Calculated properties

HfTiMnIn [P4mm] / r2SCAN meta-GGA / hafnium electric field gradient (Vzz): 1.50 ×10²¹ V/m² / quadrupole asymmetry parameter for hafnium: 0.00 / magnitude of the Hf quadrupole coupling constant: 122 MHz / highest ν_NQR(Hf): 26.2 MHz / titanium electric field gradient (Vzz): 2.07 ×10²¹ V/m² / quadrupole asymmetry parameter for titanium: 0.00
Ca2Ir2In3 [C2/m] / r2SCAN meta-GGA / calcium electric field gradient (Vzz): -3.60 ×10²¹ V/m² / quadrupole asymmetry parameter for calcium: 0.29 / magnitude of the Ca quadrupole coupling constant: 3.55 MHz / highest ν_NQR(Ca): 0.754 MHz